gaseous Rh(CH2CHCH2)2(C2H5); ωB97X-D3(BJ); net dipole moment: 0.19 D
hydroxylated monoclinic ZrO2(-111) with 4.5 bridging OH nm⁻², reaction [C4H9S]* + Ru(tmm)(CO)3 → [C4H9S]Ru(tmm)(CO)2* + CO (Ru(tmm)(CO)3 = tricarbonyl(trimethylenemethane)ruthenium) at a full inhibitor layer of butanethiol (bound by BuSH + OH* → C4H9S* + H2O; 3.0 per nm²), 1.33 nm² cell; r2SCAN+rVV10 (remark: not checked against measurements; an unconfirmed saddle); saddle-point energy relative to the isolated reactants: 0.94 eV; activation energy from the adsorbed state: 1.77 eV
Ti(cyclo[CCHCHCHCH])Cl3 adsorbed on Al-terminated Al3Ti(110); RPBE//rev-vdW-DF2 (remark: the same calculation in rev-vdW-DF2 missed its lab check); formation energy referenced to solid Ti and gas-phase CH4, HCl and H2: 2.30 eV
hexagonal SrNi2Ge in P6_3/mmc; PBEsol; unit-cell parameter a: 4.0782 Å; c-axis lattice parameter: 10.355 Å